{"compound": "amorphous multicomponent oxide with In, Ga and Zn cations in a mole ratio of 3:2:1", "system": "O atom (bonded to 3 In and 1 Zn; 2.69 Å from the defect) at an O vacancy (charge 0; the missing O was bonded to 3 In; nearest metals In at 1.7 Å, In at 2.0 Å, In at 2.3 Å, Ga at 3.0 Å and Ga at 3.5 Å)", "method": "r2SCAN", "remark": "not checked against measurements; a learned potential made the glass; with the core hole its sign may differ", "initial-state O 1s core-level binding energy shift relative to the O average in the defect-free film [eV]": -0.60, "ΔE_B(O 1s, initial state) with respect to the same site in the defect-free cell [eV]": 0.14}
{"compound": "P on Si's site with added H near the interface of pseudomorphic Si0.5Ge0.5 on Si(001)", "system": "3.4 Å into the Si from interface 1", "method": "TASK", "remark": "one site in one model; one charge is only metastable; the passivant doesn't stay bonded at the defect; its depth differs with its charge; the same calculation in HSE06 missed its lab check", "energy of the +2/0 transition level relative to the valence-band edge of Si0.5Ge0.5 [eV]": -0.33, "energy of the +1/0 transition level relative to the valence-band edge of Si0.5Ge0.5 [eV]": -0.40}
{"compound": "monoclinic HfO2(-111) hydroxylated to 2.3 bridged and 2.3 terminal OH groups/nm²", "system": "surface Hf atom (bonded to H and 6 O; 2.1 Å below the adsorbate-free surface's top heavy atom) beside intact adsorbed AlHMe2, adsorbate coverage of 0.76 per nm²", "method": "HSE06 ΔSCF on r2SCAN+rVV10 geometries", "remark": "its lab check passed, but had no case like this; its calibration, in a metal, may not carry over; a bond of the surface opens; less sure for a transition metal in a compound", "Hf 4f7/2 BE (vs. E_vac of the adsorbate-free surface, one-point calibration to experiment) [eV]": 21.31}
{"compound": "wurtzite AlN", "space_group": "P63mc", "system": "Ge on Al's site next to a vacancy of N, net spin 1 μB at charge -1 and 0 μB at charge -2, in a metastable form at charge -2", "method": "HSE06", "remark": "one charge is never the lowest (negative U); such values missed their lab check", "emission linewidth at 0 K for hole capture by the -2 charge state [eV]": 0.48}
{"compound": "aqueous conversion of [Ni(C6H18N4)(H2O)2]²⁺ (octahedral, triplet, ligand bound by 4 amine N) to [Ni(C6H18N4)]²⁺ (square planar, singlet, ligand bound by 4 amine N)", "system": "balanced by liquid water; ligand, in any protonation state: triethylenetetramine", "method": "ωB97M-V/SMD//B3LYP-D4 with no outer waters", "remark": "not checked against measurements", "ΔG° at 25 °C [kJ mol⁻¹]": 29.9}
{"compound": "a free-standing (-201) film of 6 cation layers cut from θ (C2/m) Al2O3", "system": "indexed on a 11.8 × 2.9 × 5.6 Å cell, 2×1 cell, with 4 H2O taken up on each face per 41 Å² cell", "method": "r2SCAN+rVV10", "remark": "this method missed its lab check", "γ_surf (mean of both faces, relative to the crystal and free H2O at 0 K) [J/m2]": -0.81, "energy of adsorption on the initially bare film, per H2O (negative when energetically favoured) [eV]": -1.566}
{"compound": "SF6 adsorbed on bare β-Si3N4(0001)", "system": "coverage 0.67 per nm², reacted: split into SF2 (on N) and 4 × F (on Si), 4 S-F bonds opened", "method": "rev-vdW-DF2//r2SCAN+rVV10", "remark": "not checked against measurements; the surface is metastable, as it has a lower form; other products may be lower", "energy change on reactive adsorption of the gas-phase molecule (negative if exothermic) [eV]": -12.57}
{"compound": "Si(100)-2×1 surface saturated with H–Si–Si–OH dimers, all oriented the same way within a row", "system": "Hf atom (in C16H41HfN4; bonded to 4 N, and to O of the surface) of reacted Hf(NEt2)4 (turned into C16H41HfN4 (with H from the slab, on O)), adsorbate coverage of 0.42 per nm²", "method": "PBEsol ΔSCF on r2SCAN+rVV10 geometries", "remark": "its lab check passed, but had no case like this; the surface is metastable, as it has a lower form; its calibration, in a metal, may not carry over; other products may be lower; less sure for a transition metal in a compound", "Hf 4f7/2 BE (vs. E_vac of the adsorbate-free surface, one-point calibration to experiment) [eV]": 19.83}
{"compound": "MoSi2", "space_group": "I4/mmm", "system": "free-standing 1.17 nm thick (001) film, 9 atomic layers, both faces Si-terminated and cut 1.29 Å above the next Mo layer, with 9.7 N atoms/nm² adsorbed in an ordered layer on the top face, 300 K, current along [110]", "method": "PBEsol on rescaled r2SCAN geometries", "remark": "not checked against measurements", "ballistic Landauer conductance per width [G₀/nm]": 6.54, "ballistic conductance normalised to cross-sectional area [×10¹⁵ S/m²]": 0.433, "(G_bal/A)/(G_bal/A)_bulk": 3.56, "conductivity normalised by its bulk value at the same constant τ": 2.44, "ballistic conductance relative to the clean film along the same crystal direction": 1.67}
{"compound": "selenium vacancy close to the a-Al2O3/ML-WSe2 interface", "system": "1.5 Å into monolayer WSe2 from interface 2, site bonded to 3 W", "method": "HISS", "remark": "one site in one model; not converged with the cell's size; the same calculation in HSE06 missed its lab check", "Fermi level at the -1/-2 charge-state crossover, relative to the monolayer WSe2 VBM [eV]": 1.80}
{"compound": "beta-Ga2O3", "space_group": "#12", "system": "(V_Ga + S_O) complex, 4 O around the Ga site (mean 1.84 Å) and 3 Ga around the O site (mean 1.87 Å), M = 1 μ_B for charge 0, 0 μ_B for charge -1", "method": "r2SCAN", "remark": "the same atoms are lower as another defect; the host also self-traps holes; such energies were too low in their lab check", "photon energy of vertical emission on hole capture at charge -1, if radiative [eV]": 1.13}
{"compound": "gaseous SeH(NiPr2)⁺", "system": "doublet, cation of: (diisopropylamido)hydridoselenium", "method": "ωB97X-D3(BJ)", "remark": "the ion is at best metastable", "Hirshfeld charge on Se [e]": 0.36, "net Hirshfeld charge on the single-atom hydrogen ligand of the central selenium [e]": 0.09, "Hirshfeld charge of the NiPr₂ ligand [e]": 0.55, "Hirshfeld spin population on the Se atom": 0.37, "Hirshfeld spin on the terminal H bound directly to the central Se": 0.01, "Hirshfeld spin population on the diisopropylamido ligand": 0.62}